Computed values

H diffusion into the Mo(110) surface, the most weakly bound atom of an adsorbed layer of 14.3 H atoms/nm² (8 per cell), with the others left on the surface, from its most stable site up to 2.15 Å deep to that 2.15 to 4.3 Å deep, no tunneling
functional: BEEF-vdW + harmonic transition-state theory on rescaled rev-vdW-DF2 geometries and vibrations
remark: not checked against measurements
log₁₀ rate constant (s⁻¹) at 200 °C: 8.8
log₁₀ rate constant (s⁻¹) at 300 °C: 9.6
log₁₀ rate constant (s⁻¹) at 400 °C: 10.1

C diffusion into the Si-terminated IrSi(011) surface, axes b < a < c, 1.3 C atoms/nm², from its most stable site on the surface to that up to 2.15 Å deep
functional: rev-vdW-DF2 + harmonic transition-state theory
remark: not checked against measurements
log₁₀ rate constant (s⁻¹) at 200 °C: -1.8
log₁₀ rate constant (s⁻¹) at 300 °C: 0.8
log₁₀ rate constant (s⁻¹) at 400 °C: 2.6